compound & space group & case & theory & remark & result \\
\hline
iron boride Fe$_{3}$B$_{4}$ & Immm, orthorhombic & (010) slab, t$_{film}$ = 7.4 Å & GAM & - & near-Fermi-level density of states (DOS, window half-width ≈ 0.2 eV) 0.619 states/eV per atom; spin polarization near the Fermi level -50.10 %; largest on-site spin moment 1.904 μ_B \\
RuSn$_{2}$ intermetallic & I4/mcm, tetragonal & Au dopant on a Ru site, 1 of 8 replaced & LDA & doubtful: it includes the strain energy of another functional's geometry & energy of substitution -0.13 eV \\